Calculated properties

Crystal & Space group & Case & Functional & Average DOS within approximately ±0.4 eV of the Fermi level [states/eV per atom] & E(ε) − E(0) [meV atom⁻¹] & ⟨σ$_{∥}$⟩ (tension positive) [GPa] \\
\hline
Ta$_{3}$VW$_{2}$N$_{6}$ & Pmm2 & (001) in-plane biaxial strain of +3% & PBEsol & 0.360 & 43.80 & 21.96 \\